DFT results

Calculations on an O atom (bonded to 1 Ga and 2 Zn; 2.95 Å from the defect) at an O vacancy (charge 0; the missing O was bonded to 1 Ga and 2 Zn; nearest metals Zn at 1.6 Å, Zn at 1.6 Å, Ga at 1.6 Å, Zn at 3.3 Å and Zn at 3.4 Å) in gallium zinc oxide (amorphous, 1 Ga per 2 Zn) with r2SCAN (remark: such values missed their lab check; a learned potential made the glass; the sign means little, as η is near 1) yield a quadrupole coupling C_Q of ¹⁷O of 4.39 MHz and a field-gradient asymmetry η of 0.98. Calculations on an O atom (bonded to 2 Ga and 1 Zn; 2.97 Å from the defect) at an O vacancy with one H 2.8 Å away (charge -1; as H on metal; the missing O was bonded to 3 Ga; the metals nearest to the vacant site are Ga at 1.5 Å, Ga at 1.6 Å, Ga at 2.3 Å, Ga at 2.9 Å and Ga at 3.1 Å) in gallium zinc oxide (amorphous, 5 Ga per 1 Zn) with HSE06 on r2SCAN geometries (remark: such values missed their lab check; a learned potential made the glass; metals trap two of the electrons) yield a quadrupole coupling C_Q of ¹⁷O of 6.49 MHz. Calculations on an O atom (bonded to 1 In, 1 Ga and 1 Zn; 2.69 Å from the defect) at an O vacancy holding two H (charge +2; as one H on metal and a hydroxyl; the missing O was bonded to 2 In and 2 Zn; nearest metals In at 1.9 Å, Zn at 2.1 Å, Zn at 2.2 Å, Ga at 3.1 Å and In at 3.2 Å) in a-InGaZnO (In:Ga:Zn = 1:1:4) with r2SCAN (remark: such values missed their lab check; a learned potential made the glass) yield a quadrupole coupling C_Q of ¹⁷O of -2.98 MHz and a field-gradient asymmetry η of 0.74. With LAK on r2SCAN geometries, we obtain for an O atom (bonded to 3 In; 3.25 Å from the defect) at an O vacancy with one H 4.2 Å away (charge -1; as H on metal; the missing O was bonded to 1 In and 2 Ga; the metals nearest to the vacant site are Zn at 1.7 Å, In at 1.8 Å, In at 2.3 Å, In at 2.4 Å and Ga at 3.5 Å) in a-InGaZnO (In:Ga:Zn = 4:1:1) (remark: such values missed their lab check; a learned potential made the glass; metals trap two of the electrons, and in HSE06 such forms are almost never as stable as charge +1) a quadrupole coupling C_Q of ¹⁷O of 4.91 MHz. With r2SCAN, we obtain for an O atom (bonded to 2 In and 1 Ga; 3.92 Å from the defect) at an O vacancy (charge +2; the missing O was bonded to 3 In and 1 Ga; nearest metals In at 2.0 Å, In at 2.2 Å, Ga at 2.4 Å, In at 2.8 Å and Zn at 3.6 Å) in low-density non-crystalline InGaZnO₄ (mass density 4.75 g/cm³) (remark: such values missed their lab check; a learned potential made the glass; includes a lasting rearrangement of the glass) a quadrupole coupling C_Q of ¹⁷O of 5.03 MHz and a field-gradient asymmetry η of 0.49. Calculations on an O atom (bonded to 4 Ga at 1.88 to 2.28 Å) in indium gallium oxide (amorphous, 3 In per 1 Ga) (defect-free, melt-quenched sample 6) with r2SCAN with semicore states (remark: such values missed their lab check; a learned potential made the glass) yield a quadrupole coupling C_Q of ¹⁷O of 1.29 MHz. Calculations on an O atom (bonded to 1 In, 1 Ga and 1 Zn; 3.80 Å from the defect) at an O vacancy with one H 2.6 Å away (charge -1; as H on metal; the missing O was bonded to 3 In and 1 Zn; the metals nearest to the vacant site are In at 1.8 Å, Zn at 2.3 Å, In at 2.3 Å, In at 2.6 Å and Zn at 2.8 Å) in a-InGaZnO (In:Ga:Zn = 2:1:3) with LAK on r2SCAN geometries (remark: such values missed their lab check; a learned potential made the glass; it may ionize in a larger cell; metals trap two of the electrons, and in HSE06 such forms are almost never as stable as charge +1) yield a quadrupole coupling C_Q of ¹⁷O of -5.31 MHz. Calculations on an O atom (bonded to 2 Ga and 1 Zn at 1.81 to 2.05 Å) in a-InGaZnO (In:Ga:Zn = 1:4:1) (defect-free, melt-quenched sample 8) with LAK on r2SCAN geometries (remark: such values missed their lab check; a learned potential made the glass) yield a quadrupole coupling C_Q of ¹⁷O of 4.70 MHz.